{"compound": "structural model 2 of the Si(001)/SiO2 interface", "system": "Si dangling bond (backed by three Si, a model of the Pb1 centre) near the interface, 1.1 Å into the Si from interface 2, total charge 0, reaction: Si• + H2 → Si-H + H", "method": "DFT (r2SCAN)", "remark": "one path at one site in one model; the released atom ends up bonded, not free; the same calculation in HSE06 missed its lab check", "energy change from the isolated neutral dangling bond and gaseous H2 to the initial state [eV]": 0.16, "energy of the transition state with respect to the neutral dangling bond plus free H2 [eV]": 1.14, "FS energy referenced to the separated reactants, neutral dangling bond and gas-phase H2 [eV]": 0.53, "reaction energy for infinitely separated reactants and products [eV]": 1.35}
{"compound": "near-interface C dangling bond with three Si neighbours at nitrided SiO2 on the (0001) and (000-1) faces of 4H-SiC", "system": "0.9 Å into the 4H-SiC from interface 2, the C face, (000-1), of 4H-SiC against nitrided SiO2, total charge 0, reaction: C• + H2 → C-H + H", "method": "hybrid DFT (HSE06)", "remark": "one path at one site in one model; this method missed its lab check", "energy change from the isolated neutral dangling bond and gaseous H2 to the initial state [eV]": 0.69, "energy of the transition state with respect to the neutral dangling bond plus free H2 [eV]": 0.82, "FS energy referenced to the separated reactants, neutral dangling bond and gas-phase H2 [eV]": 0.69, "reaction energy for infinitely separated reactants and products [eV]": 0.21}